{"compound": "fluorine-covered α-cristobalite SiO2(101) at 4.9 F atoms/nm²", "system": "etch step (*O)3SiF + HF(g) + NH3(g) → (*O)2SiF2 + *OH + NH3(g) (HF breaking the Si-O back bond, with NH3 as the proton's relay), cell area 1.63 nm²", "method": "r²SCAN+rVV10", "remark": "the saddle covers only a later part of the step", "zero-point energy term ΔZPE in the reaction barrier from the adsorbed state [eV]": 0.07, "zero-point energy difference, transition state minus isolated reactants [eV]": 0.23}
{"compound": "amorphous In-Ga-Zn oxide (In:Ga:Zn = 1:3:2)", "system": "O atom (neighbours Ga at 1.82 Å (which has 4 O), Zn at 2.04 Å (5 O), In at 2.11 Å (6 O)), defect-free, quenched sample 5, 1 eV broadening, energy scale calibrated to ZnO's measured peak", "method": "LAK with a full core hole on r²SCAN geometries", "remark": "not checked against measurements; a learned potential made the glass", "cross section at the 1st of 4 maxima in the O K-edge NEXAFS spectrum [Mb]": 0.89, "absolute height of the 2nd of 4 peaks in the oxygen K-edge absorption spectrum [Mb]": 0.93, "O K-edge absorption cross section at the 3rd of 4 peaks [Mb]": 0.43, "photoabsorption cross-section σ at O K-edge peak 4 of 4 [Mb]": 0.45}